Calculated properties

When Pmc21 AlGaN2(010) on P63/mmc Co(10-11) is calculated with r²SCAN+rVV10 (remark: an idealized interface; this method failed its lab check), the ion-relaxed inverse interfacial capacitance Ci⁻¹ is -1.0 m²/F and the additional equivalent oxide thickness (EOT) including ionic relaxation is -0.4 Å.